With r²SCAN, we obtain for C5NbTa3Ti (R3m, no. 160) (-2% strain applied along the [0001] axis) a calculated band gap E_g of 0.00 eV.

Calculations on ordered Ba0.5Sr0.5WO3 (P4/mmm, no. 123) with LDA yield a density of states at the Fermi level of 0.314 states/eV per atom.

With PBE, we obtain for aluminum diboride (P6/mmm, no. 191) (-4.5% (0001) biaxial strain, out-of-plane dimension fixed) a minimum optical phonon frequency ω_min at the Γ point (imaginary modes negative) of 348.2 cm^-1.

With HSE06, we obtain for a sheet of ordered Ge0.5Sn0.5Se2 (in-plane strain: +1.6%, biaxial) an IP of 6.37 eV.